Computed values

tetragonal KLi2SbS4 (space group I-42m, No. 121), shear strain of +1.5% between the [110] and [001] directions by HISS → theoretical bandgap energy 3.8 eV
Mg2SnGeP4 (space group I-4) by DD-r2SCANH → theoretical bandgap energy 2.4 eV
orthorhombic CsAuCdSe2 (space group Cmme, No. 67), -1.5% (001) biaxial strain by r2SCAN → theoretical bandgap energy 2.2 eV
tetragonal Pb4HgS3Se2 (space group I4mm, No. 107) by r2SCAN → theoretical bandgap energy 0.0 eV
tetragonal Hf3RuIn2 (space group P4/mmm, No. 123) by HSE06 → theoretical bandgap energy 0.0 eV
orthorhombic HfTi2Fe (space group Immm, No. 71) by AM05 → theoretical bandgap energy 0.0 eV
rhombohedral Zr2Rh3Si (space group R-3m, No. 166) by r2SCAN → theoretical bandgap energy 0.0 eV
chalcopyrite-ordered In0.5Ga0.5As by PBE0 → theoretical bandgap energy 1.4 eV [experiment: In0.5Ga0.5As (alloy, F-43m): band gap 0.72 eV (polycrystal, 300 K, direct, n = 5e16 to 2.5e18 cm-3, photoconductivity)]